First-principles data

Formula, Space group, Theory, Formation energy [eV per atom]
AgInS2, Aem2, SevenNet-l3i5 (machine-learned potential), -0.40
RuIrGe, "P6₃/mmc, no. 194", PW91, 0.04